Formula; Space group; Method; Remark; Result; observed
cubic beryllium telluride (110) contacted by tetragonal tantalum dioxide (100); -; r²SCAN+rVV10 with HSE06 band edges; this method failed a lab check: a barrier's change between two metals on one substrate; "electron injection barrier 1.89 eV; hole injection barrier 0.490 eV"; -
Ti₃ZrBi₂Na₂O₁₂; P4, #75; r2SCAN; -; theoretical minimum vertical gap between the valence and conduction bands 2.80 eV; -
ZnS (zinc monosulfide); Pbam, #55; r2SCAN; -; formation energy from the elements -0.96 eV per atom; ZnS (zincblende, F-43m): formation enthalpy -206 kJ/mol (298.15 K)
hexagonal aluminum nitride (0001)A contacted by cubic cobalt monosilicide (111); -; r²SCAN+rVV10 with HSE06 band edges; this method failed a lab check: a barrier's change between two metals on one substrate; "electron injection barrier 2.67 eV; hole injection barrier 2.98 eV"; -
cubic potassium bromide (100)/orthorhombic calcium orthostannate (101) interface, lattice match 2; -; r²SCAN+rVV10 with HSE06 band edges; -; "valence band step from Ca₂SnO₄ to KBr -0.428 eV; conduction band step from Ca₂SnO₄ to KBr 0.613 eV"; -
TiAlGaZnN₄; Pc, #7; DD-RSH-CAM with spin-orbit coupling; -; theoretical energy by which the lowest direct gap exceeds the band gap with the DD-RSH-CAM functional 0.36 eV; -
BePt on top of a-Al₂O₃; -; r2SCAN; "a learned potential made the glass; this method failed a lab check: effective work function on HfO₂"; effective work function 4.43 eV; -
orthorhombic scandium aluminate (100)/tetragonal Sr₄As₂O(001) interface; -; r²SCAN+rVV10 with HSE06 band edges; -; "valence band step from Sr₄As₂O to ScAlO₃ -3.40 eV; conduction band step from Sr₄As₂O to ScAlO₃ 1.39 eV"; -
MoO3 on PbI2; -; r²SCAN+rVV10 with HSE06 band edges; unreliable, as it has next to no gap; conduction band step from PbI₂ to MoO₃ -1.87 eV; -
In₂Rh₂RuHf; P4mm, #99; PBEsol; -; bulk elastic modulus 187 GPa; -
P42/nmc ZrO2(001) on P42/nmc HfO2(001), fit 2; -; r²SCAN+rVV10; -; "work of separation W_sep 3.39 J/m^2; shortest film–substrate distance 2.36 Å; interfacial dipole shift -0.0992 eV"; -
I-42d AgAlSe2(101) on P42/mnm TiO2(110); -; r²SCAN+rVV10; -; "work of separation W_sep 0.884 J/m^2; shortest film–substrate distance 1.84 Å; interfacial dipole shift 1.10 eV"; -
Im-3m W(110) on P42/nmc ZrO2(001), fit 3; -; r²SCAN+rVV10; this method failed a lab check: work of separation; work of separation W_sep 2.22 J/m^2; -
P63/mmc Ru(0001) on Fm-3m CaO(100); -; r²SCAN+rVV10 with HSE06 band edges; this method failed a lab check: a barrier's change between two metals on one substrate; "electron injection barrier 2.32 eV; hole injection barrier 3.00 eV"; -
Sc₂NbWC₃H; R3̄m, #166; r2SCAN; -; "energy released on reaction with solid magnesium 0.00 eV per Mg atom; first-step mass gain due to Mg uptake 0.0 %"; -
cubic barium fluoride (111)/rhombohedral barium hexafluorostannate (112̄0) interface; -; r²SCAN+rVV10 with HSE06 band edges; -; "valence band step from BaSnF₆ to BaF₂ 1.50 eV; conduction band step from BaSnF₆ to BaF₂ 2.58 eV"; -
cubic potassium tantalate (100) contacted by cubic copper(100); -; r²SCAN+rVV10 with HSE06 band edges; this method failed a lab check: a barrier's change between two metals on one substrate; "electron injection barrier 0.00238 eV; hole injection barrier 3.43 eV"; -
rhombohedral bismuth(011̄2)/monoclinic tantalum pentoxide (100) stack; -; r²SCAN+rVV10; this method failed a lab check: work of separation; work of separation W_sep 0.438 J/m^2; -
R3m InSe(0001) on R-3m RbTmO2(0001); -; r²SCAN+rVV10; -; "work of separation W_sep 0.274 J/m^2; shortest film–substrate distance 3.62 Å; interfacial dipole shift 2.58 eV"; -
ordered Hg₀.₅Cd₀.₅S; I4̄2d, #122; r²SCAN+rVV10; -; total magnetic moment per atom 0.00 Bohr magnetons per atom; -
orthorhombic Ti₂Se(010)/cubic rubidium auride (110) stack; -; r²SCAN+rVV10; -; shortest film–substrate distance 2.63 Å; -
I-42d SiO2(001) on Fm-3m ThO2(111); -; r²SCAN+rVV10 with HSE06 band edges; -; "valence band step from ThO₂ to SiO₂ -1.41 eV; conduction band step from ThO₂ to SiO₂ 0.384 eV"; -
TiN(001) on YPO4(100) (zircon structure); -; r²SCAN+rVV10 with HSE06 band edges; -; electron injection barrier 2.42 eV; -
trigonal erbium oxyselenide (0001)/cubic calcium fluoride (111) interface; -; r²SCAN+rVV10 with HSE06 band edges; 4f levels left out; "valence band step from CaF₂ to Er₂O₂Se 5.03 eV; conduction band step from CaF₂ to Er₂O₂Se -1.49 eV"; -